{"formula": "Ni2Y2La", "sg": "C2/c", "xc": "DFT (r2SCAN)", "average Bader volume of La [Å3]": 27.6, "average Bader volume of Y [Å3]": 20.4, "average Bader volume of Ni [Å3]": 26.0}
{"formula": "ZrCs2I2Br4", "sg": "I4/mmm", "xc": "r2SCAN+rVV10", "electric field gradient V_zz at Cs [×10²¹ V/m²]": 1.39, "asymmetry parameter of the electric field gradient at Cs": 0.00, "size of the Cs NMR quadrupolar coupling C_Q [MHz]": 0.115, "position of the highest-frequency peak in the cesium NQR spectrum [MHz]": 0.025, "electric field gradient V_zz at Zr [×10²¹ V/m²]": 3.73, "asymmetry parameter of the electric field gradient at Zr": 0.00}
{"formula": "InPtY4Ge4", "sg": "C2/m", "xc": "DFT (r2SCAN)", "E_form [eV atom⁻¹]": -1.0}
{"formula": "AlZn2Ir2NiTi3", "sg": "Amm2", "xc": "DFT (r2SCAN)", "plasma frequency ω_p [eV]": 2.42, "root mean square (RMS) electron velocity on the Fermi surface [×10⁵ m/s]": 2.29, "ρλ [×10⁻¹⁶ Ω m²]": 21.0, "lowest free-carrier plasma energy [eV]": 2.25, "max. plasma freq. [eV]": 2.62, "product of resistivity and electron mean free path along the most favourable axis [×10⁻¹⁶ Ω m²]": 18.8}
{"formula": "PuPb2AgO6", "sg": "R3", "xc": "r2SCAN+U", "E_form [eV atom⁻¹]": -1.6}
{"formula": "Bi4Rh2Sr3", "sg": "C2/m", "xc": "r2SCAN+rVV10", "average interband ε₂ between 800 and 2500 nm": 28}
{"formula": "MnBaF4", "sg": "Cmc21", "xc": "r2SCAN+U", "electric field gradient V_zz at Ba [×10²¹ V/m²]": 13.9, "asymmetry parameter of the electric field gradient at Ba": 0.28, "size of the Ba NMR quadrupolar coupling C_Q [MHz]": 79.6, "position of the highest-frequency peak in the barium NQR spectrum [MHz]": 40.3, "electric field gradient V_zz at Mn [×10²¹ V/m²]": -1.27, "asymmetry parameter of the electric field gradient at Mn": 0.25}
{"formula": "BiLi2KCl6", "sg": "R-3", "xc": "r2SCAN+rVV10", "calculated minimum direct band gap [eV]": 4.30, "calculated band gap including spin-orbit coupling [eV]": 3.35}